DFT results

When Li3FeN2 in Ibam is calculated with HSE06, the calculated min. direct gap is 3.37 eV, the density is 3.11 g/cm³ and the formation energy ΔE_cp relative to the most competing phases is -96 meV/atom. We ran r2SCAN on Cs2KCoH6 in Fm-3m and found that its calculated min. direct gap is 2.27 eV. We ran r2SCAN on FeGaAl in Fdd2, No. 43 (without spin polarization) and found that its calculated min. direct gap is 0.81 eV. We ran r2SCAN+U on TiTaO3 in P-1, No. 2 and found that its calculated min. direct gap is 0.71 eV. We ran r2SCAN on GaBN2 in Pm, No. 6 and found that its calculated min. direct gap is 1.55 eV. When HfW2O6 in P21/c is calculated with r2SCAN, the calculated min. direct gap is 1.02 eV. When Sr3CaH6F2 in F-43m is calculated with HSE06, the calculated min. direct gap is 3.20 eV and the calculated E_g^SOC is 3.20 eV. When Ag2Cu4O4(SeO3) in P-1, No. 2 is calculated with r2SCAN+rVV10, the calculated min. direct gap is 0.59 eV. When Ba2WP3 in P-1 is calculated with r2SCAN, the calculated min. direct gap is 0.78 eV. When Nd2Tb4O8(O2) in P2/m, No. 10 is calculated with r2SCAN (remark: 4f levels left out), the calculated min. direct gap is 4.50 eV. When Ti2TcO6 in Pm, No. 6 is calculated with r2SCAN, the calculated min. direct gap is 1.04 eV. When Co2Au2O5 in P42mc, No. 105 is calculated with r2SCAN+U, the calculated min. direct gap is 0.99 eV.